Zr₂Al₂O₇ in non-crystalline form, reaction Al-O + H2O → Al-OH + H-O of one molecule with one Al-O bond, at one 1.75 Å bond picked for a low transition state, with the attacked Al bonded to 4 O, and the leaving O to 2 Al and 1 Zr at angles of 108° and 112° to the bond, in the product | r2SCAN+rVV10 (remark: a learned potential made the glass; other bonds change too; the molecule falls apart with no barrier; the attacked bond doesn't fully break) | distance between the attacked Al and the leaving O: 1.85 angstrom | separation between the Al under attack and the incoming molecule's O: 1.91 angstrom | interatomic distance between the reacting molecule's O and the migrating H: 2.21 angstrom | interatomic distance between the departing O and the migrating H: 0.98 angstrom
the reaction cyclo[CCHCH(O)CHCHCH]* → CHCHCHCCHCHO* on Ir(111) | harmonic transition-state theory on r2SCAN+rVV10//rev-vdW-DF2 (remark: the same calculation in rev-vdW-DF2 missed its lab check on barriers) | log10 of the forward rate constant in s⁻¹ at 200 °C: 2.2 | log10 of the forward rate constant in s⁻¹ at 300 °C: 4.3 | log10 of the forward rate constant in s⁻¹ at 400 °C: 5.7 | lg(k_rev/s⁻¹) at 300 °C: -2.2
HF adsorbed on fluorinated anatase TiO₂(101), with 5.2 terminal F and 5.2 bridging F per nm², intact molecule, surface coverage 0.86 nm^-2 | ωB97M-V//r2SCAN+rVV10 (remark: not checked against measurements) | adsorption energy, defined as E(adsorbate/surface) − E(surface) − E(free adsorbate): -0.22 eV
Si-I, Cl interstitial (Clᵢ), charge +1, C2 symmetry, atom: the defect's Cl, with 2 Si as neighbours | DFT (r2SCAN) (remark: further local modes may be missing) | Si–Cl–Si bond angle: 135 deg
one adsorbed Cu atom at an A-type step (square microfacet) of Cu(111) with an alternating Cu–Ta step edge | transition-state theory on PBEsol with r2SCAN+rVV10's prefactor (remark: the same calculation in r2SCAN+rVV10 missed its lab check on barriers; the added element's arrangement is assumed) | downhill hop rate across the step edge, per path, 25 °C: 1.4e+06 s⁻¹ | downhill hop rate across the step edge, per path, 100 °C: 2.6e+07 s⁻¹ | downhill hop rate across the step edge, per path, 250 °C: 7e+08 s⁻¹ | downhill hop rate across the step edge, per path, 400 °C: 4.4e+09 s⁻¹
gas-phase dissociative ionization e⁻ + Cu(NHMe) → Cu + NHMe⁺ (rearranged) + 2 e⁻ | ωB97M-V//ωB97X-D3(BJ) (remark: not checked against measurements) | thermochemical onset at 0 K: 8.10 eV
free pair of neutral vanadium and bromine atoms, most stable electronic state found | scalar-relativistic r2SCAN | highest occupied orbital eigenvalue ε_H at 0.25 Å: -2.47 eV | highest occupied orbital eigenvalue ε_H at 0.3 Å: -3.15 eV | highest occupied orbital eigenvalue ε_H at 0.35 Å: -3.35 eV | highest occupied orbital eigenvalue ε_H at 0.4 Å: -4.28 eV | highest occupied orbital eigenvalue ε_H at 0.45 Å: -4.23 eV | highest occupied orbital eigenvalue ε_H at 0.5 Å: -4.13 eV
Al-rich (1 1 1) antiphase boundary with displacement vector 1/2[1 1̄ 1] in CsCl-type RuAl | DFT-PBEsol (remark: not checked against measurements) | APB energy, Al-rich limit (μ_Al of elemental Al): -0.082 J/m²